Relaxed structures from a DFT study of a C vacancy near the interface of nitrided SiO2 on the polar faces of 4H-SiC

They can include metastable forms and reference structures, such as a clean host or a free molecule. Learned potentials proposed many of the starting structures, and made any amorphous part.

A periodic cell (C82H3N13O62Si122, charge +2), relaxed in r2SCAN:
282
Lattice="11.0972 0 0 -0.4268 11.089 0 -0.4669 -0.38 26.8402" pbc="T T T"
O 6.129 6.089 0.302
C 7.977 0.711 0.508
C 2.002 2.055 0.691
C 10.123 2.968 0.733
C 3.262 7.274 0.666
C 0.23 7.963 0.665
C 1.213 5.056 0.82
N 8.373 8.801 0.837
N 5.379 9.6 0.844
N 4.982 1.392 0.889
N 7.087 3.585 0.894
N 4.141 4.255 0.938
N 9.254 5.84 0.947
N 2.432 10.264 0.924
N 10.535 10.996 0.857
Si 7.095 10.05 1.239
Si 1.557 0.347 1.346
Si 9.716 1.161 1.269
Si 6.67 1.887 1.313
Si 3.712 2.576 1.342
Si 5.795 4.696 1.286
Si 10.083 9.335 1.259
Si 4.094 10.817 1.347
Si 0.749 3.332 1.395
Si 8.769 4.12 1.388
Si 2.923 5.496 1.415
Si -0.116 6.256 1.433
Si 8.293 7.171 1.422
Si 4.808 8.049 1.352
Si 1.97 8.589 1.355
C 7.116 10.052 3.145
C 1.561 0.393 3.227
C 9.672 1.155 3.171
C 6.695 1.876 3.197
C 3.691 2.604 3.227
C 8.816 4.103 3.243
C 5.846 4.88 3.16
C 7.929 7.067 3.197
C 4.978 7.796 3.162
C 1.978 8.516 3.226
C 10.114 9.258 3.166
C 4.123 10.759 3.224
C 0.728 3.348 3.257
C 2.863 5.575 3.263
C -0.131 6.297 3.275
Si 5.408 3.112 3.841
Si 6.682 8.34 3.832
Si 8.828 10.514 3.822
Si 6.258 0.169 3.86
Si 3.265 0.892 3.885
Si 0.284 1.622 3.868
Si 8.393 2.366 3.86
Si 2.432 3.837 3.896
Si 10.533 4.568 3.896
Si 7.534 5.325 3.864
Si 4.563 6.067 3.862
Si 1.579 6.798 3.898
Si 9.705 7.561 3.874
Si 3.672 9.055 3.872
Si 0.706 9.764 3.869
C 6.261 0.156 5.748
C 0.285 1.622 5.749
C 8.398 2.367 5.743
C 5.419 3.121 5.73
C 7.537 5.34 5.739
C 4.568 6.077 5.741
C 9.664 7.549 5.746
C 6.681 8.299 5.722
C 8.821 10.497 5.717
C 3.275 0.888 5.764
C 2.43 3.849 5.767
C 10.531 4.582 5.765
C 1.571 6.804 5.772
C 3.699 9.02 5.753
C 0.709 9.751 5.751
Si 1.565 0.387 6.389
Si 9.675 1.128 6.375
Si 6.692 1.882 6.388
Si 3.714 2.619 6.389
Si 0.719 3.349 6.392
Si 8.816 4.099 6.379
Si 5.837 4.84 6.393
Si 2.862 5.575 6.396
Si -0.145 6.312 6.391
Si 7.958 7.06 6.389
Si 4.981 7.795 6.396
Si 1.988 8.526 6.412
Si 10.098 9.277 6.393
Si 7.114 10.018 6.385
Si 4.128 10.751 6.403
C 9.674 1.118 8.245
C 8.81 4.105 8.245
C 1.569 0.379 8.258
C 6.689 1.879 8.271
C 3.721 2.619 8.26
C 0.721 3.352 8.262
C 5.834 4.836 8.274
C 2.866 5.577 8.266
C -0.15 6.324 8.258
C 7.965 7.057 8.274
C 4.979 7.789 8.278
C 1.992 8.525 8.297
C 10.102 9.271 8.276
C 7.111 10.007 8.269
C 4.125 10.741 8.287
Si 10.078 2.853 8.849
Si -0.132 -0.092 8.92
Si 7.97 0.644 8.914
Si 4.983 1.381 8.925
Si 2.021 2.094 8.873
Si 7.116 3.607 8.917
Si 4.131 4.341 8.933
Si 1.15 5.109 8.875
Si 9.252 5.818 8.915
Si 6.258 6.559 8.927
Si 3.275 7.292 8.944
Si 0.277 8.035 8.938
Si 8.396 8.784 8.921
Si 5.406 9.508 8.931
Si 2.415 10.249 8.945
C 2.032 2.081 10.729
C 10.072 2.85 10.693
C 1.152 5.12 10.733
C -0.123 -0.086 10.819
C 7.972 0.646 10.805
C 4.978 1.377 10.814
C 7.123 3.61 10.807
C 4.134 4.34 10.838
C 9.257 5.814 10.812
C 6.262 6.556 10.818
C 3.267 7.282 10.845
C 0.266 8.029 10.84
C 8.4 8.79 10.81
C 5.399 9.495 10.825
C 2.41 10.24 10.85
Si 0.719 3.347 11.142
Si 9.694 1.156 11.423
Si 6.685 1.885 11.432
Si 8.851 4.076 11.428
Si 7.976 7.06 11.429
Si 7.105 10.011 11.443
Si 1.576 0.406 11.496
Si 3.691 2.611 11.456
Si 5.852 4.833 11.472
Si 2.833 5.552 11.487
Si -0.136 6.288 11.483
Si 4.973 7.762 11.487
Si 1.97 8.506 11.484
Si 10.105 9.29 11.468
Si 4.127 10.737 11.457
C 0.722 3.34 12.865
C 9.712 1.181 13.316
C 6.671 1.894 13.299
C 8.887 4.061 13.346
C 7.985 7.069 13.292
C 7.098 10.021 13.326
C 4.125 10.72 13.346
C 3.677 2.619 13.363
C 5.892 4.841 13.384
C 2.816 5.513 13.429
C -0.143 6.263 13.437
C 4.956 7.732 13.407
C 1.953 8.492 13.367
C 10.1 9.319 13.375
C 1.58 0.425 13.485
Si 6.244 0.17 13.944
Si 0.345 1.848 13.89
Si 8.394 2.367 13.918
Si 2.2 3.744 13.887
Si -0.388 4.392 13.897
Si 7.65 5.343 13.922
Si 3.67 8.991 13.93
Si 8.795 10.562 13.93
Si 3.324 0.897 14.008
Si 5.411 3.137 13.989
Si 9.66 7.595 13.964
Si 6.686 8.276 13.965
Si 4.546 5.972 14.065
Si 1.551 6.737 14.09
Si 0.704 9.751 14.073
C 0.719 3.305 15.187
H 6.698 8.275 15.445
O 7.937 5.47 15.537
O 3.636 0.978 15.633
O 8.385 2.193 15.556
O 3.47 8.945 15.553
O 8.556 10.738 15.566
N 6.298 0.418 15.689
O 4.575 5.691 15.709
N 9.482 7.79 15.68
N 5.369 3.111 15.751
N 0.72 9.432 15.821
N 1.612 6.796 15.872
Si 7.926 0.753 16.183
Si 5.054 1.474 16.302
H 0.702 3.278 16.275
Si 2.117 8.437 16.296
Si 8.979 6.323 16.439
Si 5.025 4.499 16.748
O 10.353 5.445 16.689
Si 10.457 8.793 16.716
Si 0.589 6.263 17.201
O 6.158 5.122 17.747
O -0.001 7.69 17.74
O 7.952 0.837 17.764
O 3.917 3.943 17.845
O 8.254 6.731 17.797
O 2.567 8.395 17.825
O 4.914 1.537 17.925
O 9.772 9.723 17.857
O 1.092 5.653 18.65
Si 6.91 6.294 18.571
O 5.964 7.606 18.705
Si 4.001 2.606 18.773
O 0.262 0.678 18.92
O 2.53 1.982 19.005
Si 7.609 0.342 19.249
O 6.021 10.294 19.273
Si 10 10.477 19.267
Si 2.449 8.836 19.358
O 2.052 10.402 19.362
Si 1.734 0.732 19.603
Si 5.522 8.798 19.709
O 8.975 -0.267 19.84
O 7.486 5.773 19.996
O 3.935 8.751 19.979
O 7.357 1.689 20.109
Si 0.699 6.352 20.097
O 1.407 7.835 20.119
O 4.611 2.855 20.255
O 10.172 6.155 20.381
O -0.386 9.803 20.608
O 8.968 3.773 20.888
Si 8.796 5.405 20.876
O 6.207 8.424 21.113
O 1.492 0.815 21.224
Si 7.932 2.598 21.327
O 1.382 5.649 21.415
Si 5.167 2.622 21.747
O 6.608 3.342 21.927
Si 0.262 10.632 21.863
O 5.434 1.055 22.109
O 7.822 10.055 22.306
O 8.59 1.618 22.447
O 8.4 5.811 22.41
Si 6.592 9.045 22.523
O 1.311 9.828 22.827
O 10.616 0.027 22.854
O 4.139 3.165 22.868
Si 9.035 0.17 23.021
Si 1.524 5.801 23.004
O 5.37 9.813 23.252
Si 5.309 0.236 23.492
O 2.666 6.879 23.462
O 6.94 7.81 23.467
O 1.996 4.409 23.655
O 0.138 6.208 23.736
Si 7.722 6.451 23.71
O 3.753 0.219 23.857
Si 3.309 3.635 24.149
Si 2.102 10.318 24.156
O 8.659 -0.024 24.611
O 6.707 5.484 24.571
O 6.163 0.894 24.734
O 8.88 6.834 24.754
Si 3.166 7.508 24.85
O 2.748 9.047 24.932
Si 10.28 6.129 25.028
O 1.551 0.084 25.132
O 2.707 2.473 25.098
O 4.298 4.566 25.066
O 4.746 7.193 25.14
O -0.01 2.2 25.17
O 8.303 2.388 25.281
O 9.977 4.542 25.37
Si 5.364 5.712 25.404
Si 7.622 0.888 25.455
Si 1.442 1.619 25.647
Si 9.761 2.96 25.736
O 2.485 6.726 26.132
O -0.153 7.17 26.126
H 0.803 4.675 26.57

A periodic cell (C82H3N13O62Si122, charge +3, net moment 1 μB), relaxed in r2SCAN:
282
Lattice="11.0972 0 0 -0.4268 11.089 0 -0.4669 -0.38 26.8402" pbc="T T T"
O 6.137 6.103 0.317
C 7.976 0.711 0.506
C 2.001 2.055 0.69
C 10.123 2.967 0.729
C 3.26 7.272 0.662
C 0.23 7.962 0.661
C 1.212 5.055 0.818
N 8.369 8.799 0.833
N 5.379 9.598 0.841
N 4.982 1.391 0.888
N 7.086 3.586 0.893
N 4.142 4.256 0.939
N 9.252 5.837 0.945
N 2.431 10.263 0.923
N 10.533 10.995 0.855
Si 7.094 10.05 1.231
Si 1.556 0.347 1.339
Si 9.715 1.161 1.262
Si 6.669 1.887 1.307
Si 3.712 2.575 1.336
Si 5.795 4.697 1.285
Si 4.81 8.043 1.341
Si 1.969 8.588 1.349
Si 10.08 9.332 1.251
Si 4.094 10.815 1.34
Si 0.748 3.331 1.389
Si 8.769 4.118 1.381
Si 2.922 5.496 1.409
Si -0.119 6.255 1.427
Si 8.283 7.166 1.41
C 7.115 10.051 3.142
C 1.559 0.392 3.225
C 9.672 1.154 3.169
C 6.694 1.875 3.195
C 3.69 2.603 3.225
C 8.815 4.102 3.24
C 5.845 4.879 3.161
C 7.929 7.066 3.192
C 4.976 7.795 3.158
C 1.977 8.515 3.223
C 10.112 9.257 3.162
C 4.123 10.758 3.221
C 0.728 3.347 3.255
C 2.862 5.574 3.261
C -0.132 6.296 3.272
Si 5.407 3.111 3.835
Si 6.681 8.338 3.823
Si 8.827 10.513 3.813
Si 6.258 0.168 3.852
Si 3.264 0.891 3.877
Si 0.283 1.621 3.86
Si 8.392 2.365 3.852
Si 2.431 3.836 3.889
Si 10.532 4.567 3.889
Si 7.534 5.325 3.857
Si 4.562 6.067 3.854
Si 1.578 6.798 3.891
Si 9.702 7.559 3.865
Si 3.672 9.053 3.863
Si 0.704 9.763 3.861
C 6.26 0.155 5.746
C 0.284 1.621 5.748
C 8.397 2.366 5.741
C 5.418 3.12 5.729
C 7.537 5.339 5.737
C 4.567 6.077 5.739
C 9.664 7.548 5.743
C 6.68 8.297 5.718
C 0.708 9.75 5.749
C 8.82 10.496 5.714
C 3.274 0.888 5.763
C 2.429 3.848 5.765
C 10.53 4.581 5.763
C 1.57 6.803 5.769
C 3.698 9.019 5.75
Si 1.564 0.387 6.38
Si 9.674 1.126 6.365
Si 6.691 1.881 6.379
Si 3.713 2.619 6.381
Si 0.719 3.348 6.383
Si 8.815 4.098 6.37
Si 5.837 4.84 6.384
Si 2.861 5.574 6.387
Si -0.145 6.311 6.381
Si 7.957 7.059 6.38
Si 4.981 7.794 6.386
Si 1.988 8.525 6.403
Si 10.097 9.275 6.383
Si 7.114 10.016 6.375
Si 4.128 10.749 6.394
C 9.673 1.117 8.242
C 8.809 4.104 8.243
C 1.568 0.378 8.257
C 6.688 1.878 8.269
C 3.721 2.618 8.26
C 0.721 3.352 8.261
C 5.834 4.836 8.272
C 2.866 5.576 8.264
C -0.15 6.323 8.255
C 7.965 7.056 8.271
C 4.979 7.788 8.276
C 1.991 8.524 8.296
C 10.101 9.27 8.273
C 7.11 10.006 8.266
C 4.124 10.74 8.285
Si 10.077 2.851 8.841
Si -0.133 -0.095 8.914
Si 7.97 0.641 8.907
Si 4.984 1.379 8.918
Si 2.021 2.093 8.868
Si 7.116 3.605 8.91
Si 4.133 4.34 8.926
Si 1.151 5.109 8.868
Si 9.252 5.817 8.908
Si 6.259 6.557 8.92
Si 3.276 7.29 8.937
Si 0.277 8.033 8.931
Si 8.396 8.783 8.915
Si 5.406 9.505 8.924
Si 2.416 10.247 8.938
C 2.032 2.079 10.732
C 10.068 2.85 10.691
C 1.151 5.122 10.731
C -0.125 -0.087 10.818
C 7.97 0.646 10.803
C 4.976 1.378 10.813
C 7.122 3.611 10.805
C 4.133 4.341 10.836
C 9.256 5.814 10.81
C 6.26 6.557 10.817
C 3.266 7.282 10.844
C 0.263 8.029 10.838
C 8.398 8.791 10.808
C 5.397 9.495 10.824
C 2.407 10.24 10.848
Si 0.709 3.355 11.139
Si 9.69 1.159 11.423
Si 6.681 1.889 11.433
Si 8.846 4.081 11.428
Si 7.973 7.064 11.43
Si 7.1 10.014 11.444
Si 1.571 0.407 11.501
Si 3.688 2.616 11.459
Si 5.848 4.838 11.473
Si 2.828 5.555 11.489
Si -0.141 6.292 11.484
Si 4.968 7.765 11.489
Si 1.964 8.507 11.485
Si 10.1 9.293 11.469
Si 4.121 10.74 11.458
C 0.729 3.329 12.863
C 9.713 1.178 13.316
C 6.672 1.893 13.298
C 8.892 4.056 13.344
C 7.987 7.069 13.291
C 7.097 10.019 13.326
C 4.125 10.719 13.346
C 3.68 2.62 13.363
C 5.896 4.84 13.384
C 2.818 5.51 13.429
C -0.14 6.256 13.436
C 4.957 7.73 13.408
C 1.954 8.487 13.366
C 10.101 9.317 13.374
C 1.581 0.42 13.486
Si 0.34 1.847 13.898
Si 8.392 2.369 13.927
Si 2.195 3.746 13.898
Si -0.388 4.393 13.909
Si 7.651 5.346 13.93
Si 3.665 8.992 13.938
Si 8.791 10.562 13.939
Si 6.241 0.173 13.955
Si 3.321 0.899 14.02
Si 5.41 3.141 14.004
Si 9.657 7.598 13.974
Si 6.685 8.277 13.974
Si 4.544 5.973 14.077
Si 1.547 6.738 14.105
Si 0.701 9.748 14.085
C 0.714 3.306 15.191
O 7.943 5.468 15.537
H 6.697 8.275 15.453
O 3.636 0.981 15.637
O 8.386 2.193 15.56
O 3.467 8.948 15.556
O 8.553 10.74 15.568
N 6.296 0.421 15.692
O 4.573 5.689 15.713
N 9.481 7.792 15.683
N 5.37 3.114 15.756
N 0.72 9.428 15.824
N 1.615 6.795 15.876
Si 7.926 0.753 16.197
Si 5.053 1.477 16.316
H 0.694 3.28 16.279
Si 2.119 8.437 16.311
Si 8.982 6.322 16.449
O 10.359 5.445 16.68
Si 10.454 8.794 16.727
Si 5.027 4.501 16.764
Si 0.59 6.259 17.213
O 6.164 5.128 17.747
O -0.001 7.688 17.739
O 7.948 0.84 17.772
O 3.916 3.942 17.849
O 8.255 6.732 17.8
O 2.571 8.388 17.833
O 4.916 1.542 17.932
O 9.771 9.726 17.859
Si 6.913 6.298 18.583
O 1.093 5.65 18.654
O 5.965 7.608 18.705
Si 3.999 2.609 18.788
O 0.264 0.677 18.919
O 2.531 1.979 19.005
Si 7.607 0.343 19.262
O 6.019 10.295 19.273
Si 10.001 10.479 19.276
Si 2.451 8.834 19.37
O 2.052 10.399 19.355
Si 1.735 0.729 19.608
Si 5.525 8.799 19.715
O 8.975 -0.269 19.841
O 7.491 5.773 20
O 3.937 8.749 19.984
O 7.357 1.692 20.114
Si 0.703 6.347 20.11
O 1.408 7.83 20.12
O 4.612 2.864 20.262
O 10.176 6.152 20.384
O -0.383 9.802 20.609
O 8.971 3.772 20.892
Si 8.801 5.403 20.885
O 6.217 8.423 21.113
O 1.496 0.811 21.226
Si 7.934 2.6 21.335
O 1.391 5.643 21.42
Si 5.169 2.628 21.756
O 6.611 3.347 21.932
Si 0.265 10.629 21.868
O 5.433 1.06 22.109
O 7.824 10.055 22.309
O 8.402 5.812 22.416
O 8.591 1.617 22.452
Si 6.595 9.046 22.526
O 1.313 9.824 22.83
O 10.619 0.028 22.856
O 4.143 3.173 22.877
Si 9.038 0.169 23.025
Si 1.532 5.801 23.01
O 5.368 9.813 23.246
Si 5.308 0.236 23.491
O 2.674 6.882 23.462
O 6.937 7.81 23.471
O 2.001 4.413 23.67
O 0.143 6.212 23.735
Si 7.726 6.455 23.715
O 3.752 0.22 23.856
Si 3.315 3.638 24.16
Si 2.104 10.318 24.158
O 8.662 -0.024 24.615
O 6.715 5.489 24.582
O 6.164 0.893 24.733
O 8.885 6.841 24.755
Si 3.169 7.51 24.851
O 2.751 9.049 24.938
Si 10.284 6.132 25.024
O 1.552 0.085 25.134
O 2.713 2.474 25.107
O 4.306 4.568 25.079
O -0.007 2.203 25.167
O 4.749 7.198 25.151
O 8.302 2.39 25.28
Si 7.622 0.89 25.45
O 9.978 4.546 25.369
Si 5.369 5.718 25.407
Si 1.443 1.621 25.643
Si 9.762 2.962 25.73
O 2.484 6.724 26.129
O -0.149 7.169 26.126
H 0.8 4.674 26.568

A periodic cell (C82H3N13O62Si122, charge -1, net moment 1 μB), relaxed in r2SCAN:
282
Lattice="11.0972 0 0 -0.4268 11.089 0 -0.4669 -0.38 26.8402" pbc="T T T"
C 8.018 0.682 0.559
C 2.021 1.991 0.709
C 0.2 7.911 0.697
C 10.14 2.938 0.806
N 5.028 1.334 0.943
C 1.225 5.062 0.862
Si 2.16 8.414 0.904
N 8.433 8.848 0.91
N 5.471 9.594 0.926
N 2.52 10.226 0.909
N 10.586 10.953 0.917
N 7.126 3.488 0.957
N 4.132 4.142 0.951
N 9.13 5.844 1.022
C 3.63 7.168 1.074
Si 5.8 4.604 1.169
Si 9.767 1.121 1.318
Si 10.106 9.279 1.336
Si 7.154 10.03 1.29
Si 1.627 0.256 1.375
Si 6.704 1.831 1.375
Si 3.739 2.495 1.371
Si 0.784 3.317 1.417
Si 8.761 4.131 1.433
Si 2.997 5.468 1.442
Si 4.164 10.723 1.386
Si -0.201 6.249 1.469
Si 7.932 7.217 1.451
Si 5.295 7.89 1.462
C 5.883 4.871 3.126
C 9.712 1.124 3.223
C 2.03 8.473 3.202
C 10.157 9.234 3.242
C 7.168 10.033 3.229
C 1.613 0.35 3.263
C 6.73 1.835 3.258
C 3.722 2.558 3.267
C 0.766 3.317 3.29
C 8.842 4.076 3.299
C 2.905 5.524 3.314
C -0.11 6.27 3.319
C 8.012 7.081 3.328
C 5.067 7.809 3.339
C 4.165 10.716 3.276
Si 5.446 3.102 3.835
Si 6.292 0.124 3.903
Si 3.314 0.842 3.908
Si 0.333 1.584 3.881
Si 8.428 2.343 3.89
Si 2.472 3.808 3.919
Si 10.564 4.55 3.916
Si 7.568 5.339 3.877
Si 4.613 6.069 3.874
Si 1.623 6.795 3.875
Si 9.723 7.532 3.917
Si 6.748 8.315 3.949
Si 3.703 8.987 3.871
Si 0.782 9.69 3.858
Si 8.875 10.481 3.869
C 6.293 0.132 5.805
C 3.311 0.864 5.804
C 0.322 1.598 5.782
C 8.431 2.344 5.787
C 5.452 3.107 5.753
C 2.461 3.82 5.805
C 10.564 4.559 5.803
C 7.564 5.321 5.781
C 4.606 6.05 5.783
C 1.607 6.777 5.795
C 9.715 7.53 5.81
C 6.732 8.29 5.835
C 3.727 9 5.8
C 0.749 9.727 5.782
C 8.86 10.478 5.779
Si 1.6 0.357 6.399
Si 9.711 1.107 6.397
Si 6.72 1.862 6.402
Si 3.748 2.596 6.399
Si 0.751 3.326 6.407
Si 8.845 4.082 6.393
Si 5.868 4.824 6.41
Si 2.894 5.556 6.401
Si -0.102 6.296 6.407
Si 8.005 7.043 6.425
Si 5.012 7.78 6.417
Si 2.025 8.502 6.42
Si 10.145 9.253 6.416
Si 7.154 10.005 6.433
Si 4.156 10.717 6.424
C 1.597 0.363 8.289
C 9.703 1.107 8.283
C 6.715 1.867 8.305
C 3.75 2.603 8.29
C 0.748 3.335 8.296
C 8.838 4.09 8.278
C 5.861 4.82 8.31
C 2.892 5.561 8.295
C -0.118 6.304 8.295
C 7.997 7.038 8.324
C 5.004 7.773 8.32
C 2.016 8.506 8.332
C 10.133 9.258 8.319
C 7.141 10 8.326
C 4.151 10.725 8.327
Si -0.105 -0.106 8.938
Si 7.997 0.635 8.938
Si 5.008 1.366 8.94
Si 2.048 2.078 8.886
Si 10.105 2.841 8.868
Si 7.142 3.595 8.932
Si 4.156 4.328 8.944
Si 1.178 5.095 8.892
Si 9.282 5.803 8.936
Si 6.284 6.546 8.945
Si 8.425 8.771 8.946
Si 3.298 7.277 8.96
Si 0.304 8.019 8.956
Si 5.43 9.493 8.953
Si 2.439 10.231 8.959
C 10.092 2.842 10.723
C -0.104 -0.093 10.85
C 7.993 0.64 10.84
C 4.998 1.369 10.843
C 2.051 2.073 10.755
C 7.144 3.602 10.835
C 1.172 5.11 10.761
C 9.278 5.804 10.845
C 6.28 6.549 10.848
C 8.42 8.782 10.845
C 4.152 4.332 10.863
C 3.284 7.273 10.876
C 0.284 8.02 10.874
C 5.418 9.487 10.859
C 2.427 10.23 10.879
Si 0.738 3.338 11.16
Si 9.714 1.15 11.442
Si 6.704 1.879 11.446
Si 8.87 4.069 11.444
Si 7.994 7.051 11.443
Si 1.594 0.399 11.507
Si 3.709 2.604 11.466
Si 5.869 4.826 11.48
Si 2.848 5.545 11.499
Si -0.115 6.28 11.498
Si 4.989 7.756 11.501
Si 1.987 8.497 11.502
Si 10.122 9.284 11.483
Si 7.123 10.004 11.46
Si 4.142 10.729 11.471
C 0.734 3.335 12.888
C 9.725 1.179 13.345
C 6.683 1.892 13.318
C 7.995 7.065 13.312
C 3.688 2.617 13.381
C 8.899 4.059 13.37
C 5.902 4.84 13.399
C 2.821 5.512 13.448
C 4.965 7.733 13.429
C 1.962 8.49 13.396
C 10.109 9.32 13.398
C 7.108 10.018 13.352
C 4.132 10.717 13.368
C 1.59 0.424 13.507
C -0.131 6.259 13.463
Si 0.357 1.846 13.911
Si 8.405 2.367 13.932
Si 2.212 3.743 13.903
Si -0.376 4.39 13.914
Si 7.658 5.339 13.934
Si 6.25 0.168 13.952
Si 3.331 0.896 14.019
Si 5.421 3.137 13.993
Si 9.671 7.592 13.97
Si 6.697 8.272 13.981
Si 3.677 8.989 13.953
Si 8.801 10.563 13.952
Si 4.551 5.975 14.059
Si 1.559 6.737 14.114
Si 0.71 9.754 14.086
C 0.732 3.308 15.211
H 6.709 8.268 15.463
O 3.632 0.984 15.648
O 8.385 2.203 15.574
O 7.933 5.467 15.554
O 3.468 8.948 15.58
O 8.547 10.751 15.591
N 6.29 0.423 15.698
O 4.555 5.707 15.702
N 9.482 7.796 15.682
N 5.374 3.121 15.757
N 0.711 9.449 15.84
N 1.603 6.81 15.907
Si 7.912 0.767 16.195
Si 5.052 1.485 16.303
H 0.716 3.284 16.3
Si 2.107 8.456 16.32
Si 8.958 6.344 16.448
Si 5.006 4.517 16.729
O 10.326 5.469 16.733
Si 10.436 8.81 16.715
Si 0.565 6.291 17.23
O 6.11 5.183 17.724
O 7.884 0.884 17.772
O 3.886 3.966 17.809
O 8.194 6.801 17.77
O -0.022 7.725 17.754
O 9.697 9.721 17.838
O 4.899 1.555 17.922
O 2.545 8.454 17.854
Si 6.848 6.366 18.539
Si 3.969 2.632 18.74
O 1.048 5.702 18.689
O 5.917 7.688 18.697
O 0.252 0.683 18.771
O 2.486 2.025 18.917
Si 9.96 10.531 19.209
Si 7.57 0.427 19.278
O 6.003 10.355 19.345
Si 2.418 8.896 19.39
O 2.045 10.471 19.392
Si 1.681 0.791 19.535
O 8.969 -0.149 19.807
Si 5.499 8.848 19.755
O 7.397 5.809 19.942
O 3.906 8.803 20.009
O 7.332 1.794 20.103
Si 0.597 6.44 20.11
O 1.356 7.903 20.12
O 4.569 2.881 20.209
O 10.051 6.277 20.306
O -0.426 9.888 20.551
O 8.899 3.885 20.915
Si 8.7 5.515 20.858
O 1.346 0.967 21.122
O 6.193 8.429 21.142
Si 7.848 2.715 21.348
O 1.176 5.738 21.446
Si 5.084 2.719 21.732
Si 0.176 10.764 21.803
O 6.508 3.492 21.875
O 5.502 1.2 22.126
O 7.755 10.192 22.204
O 8.251 6.002 22.329
O 8.497 1.739 22.471
Si 6.574 9.145 22.528
O 3.923 3.204 22.728
O 1.276 9.99 22.694
O 10.528 0.141 22.79
Si 8.947 0.27 23.009
Si 1.228 5.8 23.061
O 5.33 9.936 23.162
Si 5.285 0.346 23.487
O 1.664 4.317 23.514
O 7.005 8.004 23.547
O 2.344 6.848 23.572
O 3.699 0.448 23.683
O -0.194 6.162 23.741
Si 7.473 6.473 23.657
Si 3.013 3.599 24.005
Si 2.139 10.439 24.004
O 6.208 5.567 24.115
O 3.032 9.206 24.464
O 8.567 -0.027 24.569
O 6.11 0.895 24.791
O 3.905 4.572 24.905
O 8.508 6.444 24.864
Si 2.891 7.664 24.868
O 2.517 2.426 24.977
O 1.572 0.011 25.098
Si 10.024 6.011 25.108
O -0.112 2.012 25.226
Si 5.053 5.626 25.248
O 4.379 7.099 25.233
O 8.26 2.338 25.345
O 9.984 4.406 25.422
Si 7.577 0.849 25.53
Si 1.379 1.522 25.681
Si 9.728 2.859 25.828
O 1.864 7.674 26.076
O -0.537 7.11 26.161
H 0.795 4.684 26.61
O 5.618 5.255 26.736
